Computed values

r2SCAN on HSE06 geometries predicts that B_{N} in c-BN (charge -1, spin 1/2, about C3v symmetry, nucleus: B with 4 N at 1.56 to 1.57 Å, 4.02 Å from the atom with the most spin, mean of 3 alike) has an e²qQ/h for ¹¹B of -0.09 MHz and a spin density integrated over the atom's Voronoi cell of 0.012 electrons.